{"formula": "Al diffusion along the Σ17 (410)[001] symmetric tilt grain boundary in fcc Cu", "xc": "DFT (PBEsol)", "remark": "the same calculation in r2SCAN missed its lab check", "activation energy including any defect formation (along [001]) [eV]": 0.77}
{"formula": "Al diffusion along the coincidence interface of Cu(111) with β-Si3N4(0001)", "case": "lattices matched 9:1 by surface cells, in-plane rotation 0°, Si3N4 lattice strained to fit by -0.3% and -0.3%", "xc": "DFT (PBEsol)", "remark": "the same calculation in r2SCAN missed its lab check; an idealized interface", "activation energy including any defect formation (along [-101]) [eV]": 1.74, "activation energy including any defect formation (along [1-21]) [eV]": 1.74, "activation energy in the easiest direction minus the bulk's [eV]": -0.24, "activation energy in the easiest direction minus the bulk's, plus the segregation energy [eV]": -0.46}